the clean Cu(111) surface after uptake of 6.1 O atoms/nm² (surface unit cell of 0.66 nm²) was studied in RPBE//r2SCAN+rVV10 (remark: r2SCAN+rVV10 missed its lab check on level shifts), where its Φ equals 6.08 eV and its work function change relative to the unmodified surface equals 1.41 eV.

Within PBEsol on rescaled r2SCAN geometries, a suspended (100)-oriented film, 1.75 nm in thickness, of cubic CoSi (P2$_{1}$3, #198) (32 atomic layers, both surfaces Co/Si-terminated and cleaved 1.32 Å above the next Co/Si layer) (remark: this method missed its lab check on elements' work functions) is found to have a work function Φ of 4.75 eV.

Within r2SCAN+rVV10, pseudomorphic Re on Rh(111) (3 monolayers) (remark: the slab's magnetism may be an artefact) is found to have a Φ of 5.39 eV, a shortest distance between the first layer and substrate Rh atoms of 2.63 Å, a net atomic charge from Bader analysis, per first-layer atom of 0.20 e, an abs(m$_{s}$) per atom in the topmost layer, Hirshfeld partitioning of 0.00 μB and a d-band centre of the outermost atomic layer, referenced to the Fermi energy of -0.73 eV.

an adlayer of atomic O on Si-terminated Mo3Si(110) (1.35 nm² cell) was studied in rev-vdW-DF2 (remark: lies above a mixture of thinner and denser layers in rev-vdW-DF2), where its work function at an adsorbate density of 3.0 nm⁻² equals 5.02 eV, its q$_{Bader}$ per adsorbate (average, 3.0 nm⁻²) equals -1.35 e, its work function at an adsorbate density of 5.9 nm⁻² equals 5.30 eV, its q$_{Bader}$ per adsorbate (average, 5.9 nm⁻²) equals -1.35 e, its work function at an adsorbate density of 8.9 nm⁻² equals 5.59 eV and its q$_{Bader}$ per adsorbate (average, 8.9 nm⁻²) equals -1.34 e.

Within r2SCAN+rVV10, Co lattice-matched in-plane to an Mo(100) substrate (film thickness of 2 monolayers) (remark: the slab's magnetism may be an artefact) is found to have a Φ of 4.26 eV, a shortest distance between the first layer and substrate Mo atoms of 2.66 Å, a net atomic charge from Bader analysis, per first-layer atom of -0.21 e, an abs(m$_{s}$) per atom in the topmost layer, Hirshfeld partitioning of 2.01 μB and a d-band centre of the outermost atomic layer, referenced to the Fermi energy of -1.93 eV.

Within RPBE on rescaled r2SCAN geometries, a free-standing 0.8 nm thick (0001) film of MoP (P-6m2) (5 atomic layers, both faces Mo-terminated, with 5.5 H atoms/nm² adsorbed in an ordered layer on the top face) (remark: this method missed its lab check on elements' work functions) is found to have an average work function of the top and bottom surfaces of 3.94 eV.

Within r2SCAN+rVV10, Co lattice-matched in-plane to an Cu(100) substrate (coverage of 1 monolayer) is found to have a Φ of 4.71 eV, a shortest distance between the first layer and substrate Cu atoms of 2.49 Å, a net atomic charge from Bader analysis, per first-layer atom of 0.06 e, an abs(m$_{s}$) per atom in the topmost layer, Hirshfeld partitioning of 1.92 μB and a d-band centre of the outermost atomic layer, referenced to the Fermi energy of -1.48 eV.

Within PBEsol on rescaled r2SCAN geometries, a suspended (100)-oriented film, 1.14 nm in thickness, of cubic Rh (Fm$\bar{3}$m, #225) (thickness of 6 atomic planes) (remark: this method missed its lab check on elements' work functions) is found to have a work function Φ of 5.22 eV.

Within r2SCAN, a suspended (100)-oriented film, 1.16 nm in thickness, of cubic Ir (Fm$\bar{3}$m, #225) (slab of 6 atomic layers, ordered O adlayer (6.7 atoms/nm²) on the top surface) (remark: this method missed its lab check on elements' work functions) is found to have an average work function of the top and bottom surfaces of 5.99 eV.

A suspended 0.45 nm diameter [100]-oriented nanowire of cubic AlCo (Pm$\bar{3}$m, #221) (4 atoms per unit cell, composition Al$_{2}$Co$_{2}$) was studied in PBEsol (remark: this method missed its lab check on elements' work functions), where its work function Φ equals 3.97 eV.

Within r2SCAN+rVV10, pseudomorphic Fe on Zn(0001) (3 monolayers) is found to have a Φ of 5.09 eV, a shortest distance between the first layer and substrate Zn atoms of 2.62 Å, a net atomic charge from Bader analysis, per first-layer atom of 0.04 e, an abs(m$_{s}$) per atom in the topmost layer, Hirshfeld partitioning of 2.91 μB and a d-band centre of the outermost atomic layer, referenced to the Fermi energy of -1.06 eV.

A full inhibitor layer of butanethiol (bound by BuSH → C4H9S* + H*) on bare TiC(100) slab (lateral cell area 1.21 nm², 2.5 molecules per square nanometre) was studied in r2SCAN+rVV10, where its Φ equals 2.66 eV.

Mo lattice-matched in-plane to an Ru(0001) substrate (film thickness of 2 monolayers) was studied in r2SCAN+rVV10, where its Φ equals 5.25 eV, its shortest distance between the first layer and substrate Ru atoms equals 2.70 Å, its net atomic charge from Bader analysis, per first-layer atom equals 0.27 e, its abs(m$_{s}$) per atom in the topmost layer, Hirshfeld partitioning equals 0.00 μB and its d-band centre of the outermost atomic layer, referenced to the Fermi energy equals -0.01 eV.

A full inhibitor layer of iodoethane (bound by EtI → C2H4* + I* + ½ H2) on bare Ru(0001) (1.57 nm² cell, 2.5 molecules per nm²) was studied in r2SCAN+rVV10 (remark: the first product reacted further), where its Φ equals 3.94 eV.

Within r2SCAN, a suspended (101)-oriented film, 0.59 nm in thickness, of tetragonal MoSi$_{2}$ (I4/mmm, #139) (6 atomic layers, Si termination top and bottom, bulk-truncated d$_{12}$(Si–Mo) = 0.99 Å, ordered H adatoms (7.4 nm⁻²) on the top face only) (remark: this method missed its lab check on elements' work functions) is found to have an average work function of the top and bottom surfaces of 4.74 eV.

A suspended 0.45 nm diameter [001]-oriented nanowire of orthorhombic Ru$_{2}$Si (Pnma, #62) (9 atoms per unit cell, composition Ru$_{6}$Si$_{3}$) was studied in PBEsol on rescaled r2SCAN geometries (remark: this method missed its lab check on elements' work functions; partly reconstructed from the ideal cut), where its work function Φ equals 4.46 eV.